At the r²SCAN+D3(BJ) level, KAlSi [P6₃/mmc] shows a formation energy from the elements of -0.10 eV per atom. At the r²SCAN+SOC level, ZrTi2ZnIn2 [I4/mmm] shows a formation energy from the elements of -0.28 eV per atom. At the GGA-PBEsol level, La₂PtPd [Fm3̄m] shows a formation energy from the elements of -0.86 eV per atom. According to BLYP, HfSeH₂ [R3m] has a formation energy from the elements of -0.70 eV per atom. According to LDA, Sn₄PbGeSi₂ [Cm] has a formation energy from the elements of 0.15 eV per atom. According to PET-OMAD-S (machine-learned potential), RhAlCu4 [P4/mmm] has a formation energy from the elements of -0.07 eV per atom. According to HSE, CaYAgGa [F4̄3m] (remark: doubtful: it includes the strain energy of another functional's geometry) has a formation energy from the elements of -0.45 eV per atom. According to HSE, NaAgFeBr₄ [P2/m] has a formation energy from the elements of -1.10 eV per atom. At the HSE level, Mg2HgZn3O6 [P3m1] shows a formation energy from the elements of -1.65 eV per atom. According to HSE, ordered SrMgSi₀.₅Ge₀.₅ [Pmc2₁] has a formation energy from the elements of -0.51 eV per atom. According to MACE-MPA-0 (machine-learned potential), NaSr₂InI₅Br [P1] has a formation energy from the elements of -1.57 eV per atom. At the r²SCAN level, Zn₂YSnN [P4/mmm] shows a formation energy from the elements of -0.37 eV per atom. According to SevenNet-0 (machine-learned potential), ordered ZrTa₂.₅Nb₀.₅O₆ [P1] has a formation energy from the elements of -2.65 eV per atom. At the GGA-PBEsol level, LiYAuGa [F-43m] shows a formation energy from the elements of -0.66 eV per atom. According to MACE-MPA-0 (machine-learned potential), OsInO₄ [P2₁/c] has a formation energy from the elements of -1.36 eV per atom. At the HSE level, Cs2TeBr4I2 [I4/mmm] shows a formation energy from the elements of -1.13 eV per atom. According to GGA-PBEsol, Sc3AlIr4 [Im-3m] has a formation energy from the elements of -0.99 eV per atom. At the r²SCAN level, Ga3AlSbAs3 [Amm2] shows a formation energy from the elements of -0.39 eV per atom. According to PET-OMat-S (machine-learned potential), SrCu₂P [I4̄m2] has a formation energy from the elements of -0.42 eV per atom. According to GGA-PBEsol, InGa₃BBi₅ [R3m] has a formation energy from the elements of 0.30 eV per atom. At the HSE level, Rb₃In₂I₅ [C2/m] shows a formation energy from the elements of -1.25 eV per atom. According to LDA, SrTiO₃ (strontium titanate) [R3̄c] (remark: doubtful: it includes the strain energy of another functional's geometry) has a formation energy from the elements of -3.57 eV per atom. In the lab, SrTiO3 (Pm-3m) shows a formation enthalpy of -3.477 eV/atom (298 K). According to SCAN+rVV10, ordered Sr₀.₅Ca₀.₅WO₄ [I4̄] has a formation energy from the elements of -2.91 eV per atom. At the GGA-PBEsol level, ordered Ga₀.₅Al₀.₅Te [Pnma] shows a formation energy from the elements of -0.27 eV per atom.